{"formula": "zincblende Si0.5Ge0.5", "sg": "F-43m", "xc": "DFT-LDA", "average volume per atom [A^3/atom]": 20.9}
{"formula": "In3AlNSb3", "sg": "Pmm2", "case": "(001) plane strained biaxially by +1%", "xc": "PBE+D3(BJ)", "mean density of states in a window of roughly ±0.2 eV centred on EF [states/eV per atom]": 0.180, "energy relative to the unstrained structure [meV/atom]": 0.867, "half-trace of the in-plane stress tensor (compression negative) [GPa]": 0.622}
{"formula": "CaPbHf2O6", "sg": "Pmm2", "xc": "DFT (PBE)", "remark": "doubtful", "directional harmonic mean hole mass ⟨1/mh*⟩⁻¹ [m_e]": 2.139}
{"formula": "Mn6RuPd", "sg": "P-6m2", "case": "(0001) plane strained biaxially by -0.75%", "xc": "WC", "mean density of states in a window of roughly ±0.2 eV centred on EF [states/eV per atom]": 1.079}
{"formula": "CoZnO2", "sg": "P3m1", "case": "(0001) plane strained biaxially by -2%", "xc": "DFT (PBEsol)", "remark": "not the ground state", "net magnetic moment μ [μB/atom]": 0.71}
{"formula": "HfSn3S8", "sg": "R-3m", "xc": "HSEsol", "calculated minimum direct energy gap [eV]": 1.573}
{"formula": "Sb2Se2Te", "case": "2D sheet, -1.5% in-plane biaxial strain", "xc": "DFT-LDA", "frequency of the lowest Γ-point optical mode (negative values denote imaginary frequencies) [cm^-1]": 51.64}
{"formula": "Ti2VCu3", "sg": "P3m1", "case": "under an applied pressure of 15 GPa", "xc": "SevenNet-0 (machine-learned potential)", "average volume per atom [A^3/atom]": 12.3}